Calculated properties

1. near-interface O vacancy with F incorporated in an amorphous Al2O3/bixbyite In2O3(001) stack, distance from interface 1 into the amorphous Al2O3: 5.2 Å: HSE06 (remark: one site in one model; a nearby site is lower; a lower state of another sort isn't counted; a lower structure may be missing; the defect moves or rebonds away from this site; includes a wider rearrangement of the stack; not checked against measurements) binding energy (positive if bound) relative to interstitial F 5.2 Å into the amorphous Al2O3 (Fermi level at the VBM of bixbyite In2O3) 3.95 eV
2. (111)-oriented bixbyite Y2O3 with a clean surface, reaction YCl3* + PMe3(g) → YCl3(PMe3)* at a top Y atom (originally bonded to 5 O), lateral cell area of 1.94 nm²: RPBE//r²SCAN+rVV10 (remark: not checked against measurements; a state may be metastable) ligand uptake energy (negative = exothermic) 0.12 eV
3. SiH3(NMe2) adsorbed on bare Re(0001), coverage 0.95 per nm², intact: r²SCAN+rVV10 shortest Si-Re bond length between adsorbate and surface 2.46 angstrom, shortest N-Re bond length between adsorbate and surface 2.30 angstrom, shortest H-Re bond length between adsorbate and surface 1.77 angstrom, largest change in d(Si–H) from the free to the adsorbed molecule 0.266 angstrom, largest change in d(Si–N) from the free to the adsorbed molecule 0.099 angstrom, largest change in d(C–N) from the free to the adsorbed molecule 0.023 angstrom
4. Si0.5Ge0.5(100)-(2×1):Cl with one Cl per dimer atom, C atom (in C4H10Al; bonded to 3 H and C; one of 2 alike) of reacted AlEt3 (split into C4H10AlCl (with Cl from the slab, with no bond to the surface) and C2H5 (on Si)), coverage 0.82 × 10¹⁴ cm⁻²: HSE06 ΔSCF on r²SCAN+rVV10 geometries (remark: not checked against measurements; one random arrangement of the alloy; other products may be lower) ΔE_B(C 1s) relative to C bound to 3 H and C in the free Al(C2H5)3 molecule -1.18 eV
5. aminated m-HfO2(001) with 3.8 bridging NH2/nm² and 3.8 bridging OH/nm², Cl atom (bonded to B, and to Hf of the surface; accepting an H bond from N) of intact adsorbed BCl3, coverage 0.95 × 10¹⁴ cm⁻²: PBEsol ΔSCF on r²SCAN+rVV10 geometries (remark: not checked against measurements; the surface is metastable, as it has a lower form) Cl 2p3/2 core-level shift (CLS) from the line of Cl bound to B in gas-phase BCl3 -3.24 eV
6. amorphous InGaZnO4 (cooled at 270 K/ps), O atom (bonded to 3 In and 1 Zn; 3.51 Å from the defect) at an O vacancy with one H 2.3 Å away (charge -1; as H on metal; the missing O was bonded to 2 In and 2 Zn; the metals nearest to the vacant site are Zn at 1.6 Å, In at 1.8 Å, Zn at 1.9 Å, In at 2.3 Å and Ga at 3.4 Å): LAK on r²SCAN geometries (remark: such values missed their lab check; a learned potential made the glass; it may ionize in a larger cell; metals trap two of the electrons, and in HSE06 such forms are almost never as stable as charge +1) ¹⁷O C_Q 2.97 MHz
7. Pd(111) with 1.0×10¹⁴ cm⁻² Cl adsorbed on the terrace, etch step *Pd + *Cl → PdCl(g) (the Pd is an adatom, and takes Cl from the terrace), lateral cell area of 1.05 nm²: RPBE//r²SCAN+rVV10 (remark: not checked against measurements; its electronic state is in doubt; the saddle may be that of another motion) activation energy E_a 0.09 eV, activation energy of the reverse reaction, measured from the adsorbed products 0.06 eV
8. reaction CHC* → CH* + C* on Sc/Si-terminated ScSi(010) (axes c < a < b): optB88-vdW//rev-vdW-DF2 (remark: not checked against measurements) reaction energy for separately adsorbed reactants and products 0.62 eV
9. Mo(CO)5 + H2S → MoH(SH)(CO)5 (gas phase, oxidative addition): transition-state theory with Eckart tunneling on PW6B95-D3(BJ)//ωB97X-D3(BJ) (remark: the same calculation in ωB97M-V missed its lab check on rates; overstated, as the saddle lies below the reactants; may be far slower at low pressure) base-10 logarithm of the limiting high-pressure rate constant k_∞ in cm³ molecule⁻¹ s⁻¹ at 100 °C -14.1, base-10 logarithm of the limiting high-pressure rate constant k_∞ in cm³ molecule⁻¹ s⁻¹ at 200 °C -13.9, base-10 logarithm of the limiting high-pressure rate constant k_∞ in cm³ molecule⁻¹ s⁻¹ at 300 °C -13.6, base-10 logarithm of the limiting high-pressure rate constant k_∞ in cm³ molecule⁻¹ s⁻¹ at 400 °C -13.5
10. H-terminated Si(100)-(2×1) (one H per dimer atom), etch step H2O2(g) → H2O (near the surface, with no covalent bond to it) + O (on the site's neighbour Si and a further Si), with the surface's Si-Si and P-Si parted (the first reaction of H2O2 near the Si-Si back bond of (*Si)2(*SiH)SiH; doped with P; P in place of a subsurface Si, two bonds from the site), periodic slab with a lateral area of 1.18 nm²: r²SCAN+rVV10 (remark: a state is metallic, and so sensitive to the k-mesh) scissile O–O bond length in the transition-state geometry 1.64 angstrom, lower limit of the transition-state imaginary vibrational frequency 690 cm-1
11. alpha-GaN, Ga-site K, charge +1, spin 3/2, about Cs symmetry, nucleus: N with 4 Ga at 1.94 to 1.95 Å, 2.87 Å from the atom with the most spin, mean of 3 alike: r²SCAN on HSE06 geometries (remark: a state with opposed spins is lower; the ground state is unsure) C_Q(¹⁴N) 0.19 MHz, Voronoi atomic spin population ρ 0.052 electrons
12. H-terminated Ge(111) (one H per surface Ge atom), ordered monolayer of the alkene C10H20 (Ge-H* + R-CH=CH2 → Ge-CH2CH2R*, R = octyl), molecules packed at 4.81 per nm², 2 to a cell: r²SCAN+rVV10 on rev-vdW-DF2 geometries (remark: this kind of calculation missed its lab check; such changes were mostly too negative) change in work function after coating, taken as the vacuum-level step with band bending neglected -0.87 eV
13. alpha-quartz O2Si, complex formed by O-site C and Si-site Ga, ground-state configuration in each charge state: r2SCAN (remark: the pair may not be bound; not checked against measurements) double acceptor level (-/2-) above E_v 5.05 eV
14. dissociation of adsorbed Ir(MeCp)(cyclo[CCH2CH2CHCHCH2CH2CH]) into adsorbed Ir(MeCp) and adsorbed cyclo[CCH2CH2CHCHCH2CH2CH] on iridium(100): optB88-vdW//rev-vdW-DF2 (remark: this method puts whole depositions too far uphill; an adsorbate's ring lies on the surface, and has nearly left its metal) reaction energy for separately adsorbed reactants and products -0.34 eV
15. the aqueous oxidation of the Si-H bond of SiH-H on an edge of a ten-atom cage cut from silicon and capped with H, as on a (100) face (a cluster model of silicon) by H2O2 with HCl, 3 further explicit waters, etchant at 1 mol/L, its parts already together, one-step oxidation: ωB97M-V/SMD//B3LYP-D4 (remark: this method missed its lab check) free energy of the pre-reaction complex with respect to the isolated reactants at 25 °C 27.4 kJ/mol, Gibbs free energy of the product complex relative to the separated reactants at 25 °C -397.2 kJ/mol
16. S in a subsurface interstitial site below the Ni-terminated (100) face of Ni2Si in the δ phase, b < a < c setting, S coverage 1.9 nm⁻², lowest-energy site 2.15–4.3 Å deep: r²SCAN+rVV10 on rescaled rev-vdW-DF2 geometries (remark: the same calculation in rev-vdW-DF2 missed its lab check on pure metals; the clean slab may be magnetic; a host atom moved far off its site; metastable, as a structure with a displaced host atom lies over 1 eV lower) absorption energy (μ_S = E(H2S) − E(H2), gas-phase references, exothermic negative) 4.35 eV